First-principles data

Nb$_{4}$Ti (C2/m), -1.6% uniaxial strain along [100] by PBEsol => near-Fermi-level density of states (DOS, window half-width ≈ 0.2 eV) 1.522 states/eV per atom, strain energy per atom 1.795 meV atom⁻¹, uniaxial stress σ (positive in tension) -1.738 GPa
GaIn$_{3}$Sb$_{4}$ (I$\bar{4}$2m), -1% uniaxial strain along [110] by HSE06 => calculated E$_{g}$ (direct) 0.308 eV
C$_{4}$Ge$_{2}$Si$_{3}$Sn$_{3}$ (Pmm2) by PBEsol => near-Fermi-level density of states (DOS, window half-width ≈ 0.4 eV) 0.134 states/eV per atom
AlGaNb$_{2}$O$_{8}$ (Cm) by r2SCAN => a-axis lattice constant 12.31 Å, length of lattice vector b 3.785 Å, c-axis lattice parameter 6.556 Å, crystal density 4.686 g/cm³, average distance from each atom to its closest neighbor 1.874 Å, β angle of the conventional unit cell 107.8 °
AuBiOS (Cmme) by BLYP (remark: doubtful: it includes the strain energy of another functional's geometry) => ΔH$_{f}$ -0.49 eV atom⁻¹
C$_{5}$H$_{5}$BO$_{4}$ (P2$_{1}$/c), +2.4% biaxial strain in the (001) plane, other dimensions held by GW (G0W0@r²SCAN) => calculated energy gap 5.49 eV
Al$_{6}$As$_{5}$BP$_{2}$ (Imm2) by r2SCAN => a-axis lattice constant 3.861 Å, length of lattice vector b 3.870 Å, c-axis lattice parameter 39.00 Å, crystal density 3.472 g/cm³, average distance from each atom to its closest neighbor 2.367 Å, smallest first-neighbour distance of aluminum 2.366 Å
C$_{5}$HfNbTa$_{2}$Zr (Imm2), -3% biaxial strain in the (001) plane by r2SCAN => near-Fermi-level density of states (DOS, window half-width ≈ 0.2 eV) 0.292 states/eV per atom, strain energy per atom 45.17 meV atom⁻¹, average in-plane stress (tensile positive) -21.42 GPa